Calculated properties

PET-OMat-S (machine-learned potential) run on rhombohedral ordered SnS₀.₅Se₀.₅ (R3̄m) finished: volume = 26 Å³/atom
LDA run on Hf5CN4 (R-3m) finished: volume = 11 Å³/atom